Simulation summary

Calculations on Al2Cr4O9 in #165 with HSE06 yield a volume of 9 Å³/atom.
With HSE06, we obtain for O7Sn3Zn in #173 a calculated band gap of 2.9 eV.
With the study of doping limits (r2SCAN, against HSE06's band edges), we obtain for ordered Sr3Ge0.75Si0.25O2 in #137 a p-type doping limit above the valence-band top of 0.01 eV.
With r2SCAN, we obtain for the GeLa3Se2(010) surface in #71 a surface energy of 0.6 J/m2.
Calculations on NbO4Sc in #12 with r2SCAN yield a net magnetic moment of 0.0 μB/atom.
With r2SCAN, we obtain for Cl34La12O in #6 a formation energy of -2.8 eV/atom.
With HSE06, we obtain for CsCuHfSe3 in #11 a net magnetic moment of 0.0 μB/atom.
Calculations on La2PbSb2Te3 in #129 with r2SCAN+rVV10 yield a formation energy of -1.2 eV/atom.
With HSE06, we obtain for SrCdO2 in R-3m a calculated band gap of 3.2 eV.
With r2SCAN+D4, we obtain for Bi3Cl3MoO6 in #12 a formation energy of -1.6 eV/atom.
Calculations on the (112) surface of PtSnGe2As4 in I-42m with r2SCAN+rVV10 yield a surface energy of 0.6 J/m2.
With r2SCAN, we obtain for AsGdNaRu3Si2 in #129 a mean surface energy of the equilibrium shape of 0.64 J/m², a share of the equilibrium shape on its main form of face of 75 %, a flatness of the equilibrium shape of 6.07, an elongation of the equilibrium shape of 1, a sphericity of the equilibrium shape of 0.57 and a formation energy of a 5 nm particle of -0.623 eV per atom.
Calculations on Al12O19Pb in #194 with HSE06 yield a calculated least direct gap of 5.89 eV.
Calculations on the Ge3Ni2Zn(11-23) surface in #160 (no spin) with r2SCAN yield a surface energy of 1.1 J/m2.
With r2SCAN, we obtain for the Al12Ta(0001) surface in #176 (remark: on (0001), next to Al and Ta) a barrier to splitting gaseous N2 in r2SCAN of 0.44 eV and an energy of N2's fragments side by side in r2SCAN of -2.70 eV.
Calculations on the (211) surface of NiRhAl2 in Fm-3m (no spin) with PBEsol yield a surface energy of 2.1 J/m2.
With r2SCAN, we obtain for the Ge16MgNaRb13(100) surface in #14 (remark: may be polar) a surface energy of 0.4 J/m2.
With r2SCAN+rVV10, we obtain for Bi2Mg in #12 (remark: with most of the surface rearranged) an elongation of the equilibrium shape of 1.06, a flatness of the equilibrium shape of 1.21, a share of the equilibrium shape on its main form of face of 28 %, a mean surface energy of the equilibrium shape of 0.43 J/m², a formation energy of a 5 nm particle of 0.054 eV per atom and a sphericity of the equilibrium shape of 0.92.
With r2SCAN+rVV10, we obtain for SrAg3Au2 in P4/nmm a net magnetic moment of 0.0 μB/atom.
Calculations on Ba31CaN32SiTi7 in #1 with r2SCANh yield a formation energy of -1.0 eV/atom.
With evGW0, we obtain for Be2GaN4P in #31 a calculated band gap of 7.0 eV.
With r2SCAN, we obtain for Ru3Ti4 in #148 a bulk modulus of 206 GPa.
With BEEF-vdW, on RPBE's structures, we obtain for the AlGePt2(100) surface in #14 (slab: large) an adsorption energy of H by BEEF-vdW of -0.05 eV, an adsorption energy of CO by BEEF-vdW of -0.43 eV and an adsorption energy of H less that of CO by BEEF-vdW of 0.38 eV.
Calculations on AuBe4Cu in #216 with r2SCAN yield a volume of 10 Å³/atom.